Compound & Space group & System & Method & Remark & Result \\
\hline
LaYSc$_{2}$Cu$_{4}$O$_{8}$ & C2/m, No. 12 & - & BEEF-vdW & - & theoretical energy band gap 2.50 eV \\
MgSbSe2Br & C2/m & - & WC & - & electron effective mass 0.31 m_0 \\
Fe$_{2}$Ir$_{3}$Zn & P4/mmm, No. 123 & (110) slab, 7.6 Å film & r2SCAN meta-GGA & - & near-Fermi-level density of states (DOS, window half-width ≈ 0.2 eV) 1.060 states/eV per atom; spin polarisation near the Fermi level -1.87 %; maximum local spin moment 3.179 μB \\
RuGeSi & P4/nmm, No. 129 & - & DFT (PBEsol) & - & single-crystal elastic constant C33 362.8 GPa; single-crystal elastic constant C44 60.97 GPa; Poisson's ratio from the Hill-averaged bulk and shear moduli 0.283; longitudinal acoustic velocity (polycrystalline average) 6.106 km s⁻¹; transverse sound velocity v$_{t}$ of the polycrystalline aggregate 3.360 km s⁻¹; Debye temperature Θ$_{D}$ from the average sound velocity 452.0 K \\
NbMnRu2 & P4/mmm & Re substituting for Mn, 1 in 8 & DFT (PBEsol) & - & near-Fermi-level density of states (DOS, window half-width ≈ 0.4 eV) 0.726 states/eV per atom; spin polarisation near the Fermi level 12.29 %; total magnetization of the cell 26.45 μB; maximum local spin moment 3.337 μB \\
ScNi$_{2}$Ga & Fm$\bar{3}$m, No. 225 & (110) slab, 8.4 Å film & HSE12s & - & near-Fermi-level density of states (DOS, window half-width ≈ 0.2 eV) 0.510 states/eV per atom \\
SnGe & Pmma, No. 51 & (001) slab, 6.2 Å film, hydrogen-capped & DFT (PBEsol) & - & E$_{surf}$ with the bulk solid and H$_{2}$ molecules as reference states 0.767 J/m2 \\
NbVSb$_{4}$ & Cm, No. 8 & Hf-on-Nb substitution, 1 in 6 & GAM & doubtful: it includes the strain energy of another functional's geometry & substitution energy -0.09 eV \\